Calculated properties

With rev-vdW-DF2, we obtain for AlF on Mo(111) a shortest Al–Mo bond length between adsorbate and surface of 2.64 Å, a shortest F–Mo bond length between adsorbate and surface of 2.24 Å and an internal Al-F bond length of the adsorbate of 1.80 Å.
Calculations on t-PbTiO3(001) (space group P4mm) between Ir-terminated IrAl(001) electrodes in short circuit (17 cation planes thick, ending in PbO, CsCl-type IrAl strained to fit the film, abrupt single-domain model, at the interface that the polarization points toward) with r2SCAN+rVV10 (remark: not checked against measurements; the electrode is strained by up to 8.3%) yield a d(outermost film cations–first electrode plane) of 2.65 Å, an out-of-plane buckling of the electrode's atomic layer adjacent to the film of 0.05 Å, a total Bader charge in the interface-side half of the electrode slab of -1.69 e/nm², an avg. Bader charge, outermost film O of -1.16 e and a max. height of film O above the film's terminating cation layer of -0.51 Å.
With HSE06-D3//r2SCAN+rVV10, we obtain for F2/a-InGaZnO4, clean amorphous surface (coverage 0.86 per nm², reacted: split into F (on Ga and Zn) and F (on Zn), 1 F-F bond opened) (remark: not checked against measurements; one small patch, and a learned potential made the glass; other products may be lower) a reactive chemisorption energy, gas-phase reference (negative = exothermic) of -4.22 eV.
With r²SCAN, we obtain for Si substituting for In at the (110) antiphase boundary in InAs (#216) (after shear displacement parallel to the boundary plane, starting from the ideal structure, defect charge q = +1) a Q_Bader(Si), site nearest the fault plane of 0.66 e, a nearest-neighbour distance of Si at the site closest to the fault plane of 2.405 Å, a Bader charge of Si far from the fault of 1.07 e and a Si nearest-neighbour distance far from the fault plane of 2.412 Å.
With HSE, we obtain for Ga/Y co-substituted wurtzite AlN with cation-site fractions of 4.17% Ga and 4.17% Y (zero external stress, random alloy modelled by one Al44Ga2Y2N48 SQS) (remark: the same calculation in r2SCAN+rVV10 missed its lab check) a thickness coupling coefficient kt² of 7.6 %.
With rev-vdW-DF2, we obtain for the reaction cyclo[CH2CH2CH2CHCH]* → cyclo[CH2CH2CHCHCH]* + H* on Si-terminated C49-TiSi2(021) (axes a < c < b) (remark: not checked against measurements) a reaction energy at infinite separation of the adsorbed species of 0.35 eV.
With transition-state theory on rev-vdW-DF2//r2SCAN+rVV10 (no better than guessing on published processes), we obtain for the initial uptake of MoCl5 after the inhibitor pyridine (100 Pa; a layer with a one-molecule gap in each cell wherever it stays) on bare C54-TiSi2(001) surface relative to amorphous SiO2 (OH density 4.1 nm⁻²) (precursor pressure of 10 Pa) (remark: this method missed its lab check on sticking probabilities; first steps on ideal surfaces, not a film's selectivity; one patch of a glass that a learned potential made; the slab has a lower form; this approach missed its lab check on selectivity; uptake on SiO2 may be too low; uptake on TiSi2(001) is rough) a decades of uptake selectivity, TiSi2(001) over SiO2, at 250 °C of 2.0, a decades of uptake selectivity, TiSi2(001) over SiO2, at 400 °C of 2.5 and a decades of uptake selectivity, TiSi2(001) over SiO2, at 550 °C of 2.8.
Calculations on one Ca atom on free-standing graphene with a 21.8° tilt boundary of pentagons and heptagons with rev-vdW-DF2 on r2SCAN+rVV10 geometries (remark: not checked against measurements) yield a penetration barrier through the sheet from the landing site of 9.31 eV.
Calculations on the proton dissociation step [Ru(C6H5N3)(H2O)5]^3+ <=> [Ru(C6H5N3)(OH)(H2O)4]^2+ + H^+ in water (ligand, in any protonation state: benzotriazole) with ωB97M-V/SMD//B3LYP-D4 with 12 explicit outer waters (remark: this method missed its lab check; the method's mean absolute error on like measurements is 1.6 log units; a structure keeps a stray imaginary mode) yield an acid ionization constant (pK_a) at 25 °C of -0.4 and a standard free energy of reaction (ΔG°_r, 25 °C) of -2.2 kJ mol⁻¹.
Calculations on an La atom inserted into amorphous Si3N4 (charge state +1, averaged over cells) with r²SCAN (remark: a learned potential made the glass; an electronic state is unsure) yield a Q_Bader(La) at the saddle point of the migration path of 1.95 e, a total magnetic moment at the transition state of migration of 0 μ_B, a minimum La–neighbour separation at the saddle point of the migration path of 2.25 Å and a transition-state strain energy of the glass matrix for migration of 9.38 eV.
With transition-state theory on optB88-vdW//r2SCAN+rVV10, we obtain for the reaction Si-H* + aniline → Si-NHPh* + H2 on 4H-SiC(0001), with one H on each top Si atom (0.98 nm² cell, gas at 10 Pa) (remark: r2SCAN+rVV10 missed its lab check on sticking probabilities; on the hexagonally stacked one of this polytype's two terraces) a log10 of the net turnover frequency in s⁻¹ at 150 °C, neglecting competing reactions of -19.4, a log10 of the net turnover frequency in s⁻¹ at 250 °C, neglecting competing reactions of -15.9, a log10 of the net turnover frequency in s⁻¹ at 350 °C, neglecting competing reactions of -13.5 and a log10 of the net turnover frequency in s⁻¹ at 450 °C, neglecting competing reactions of -11.7.
Calculations on ion-pair production in the gas phase (e + CH2FCH2 → C2H3F⁺ + H⁻ + e) (parent molecule: 2-fluoroethyl radical) with PBE0-D3(BJ)//ωB97X-D3(BJ) (remark: not checked against measurements) yield a thermochemical threshold at 0 K of 10.92 eV.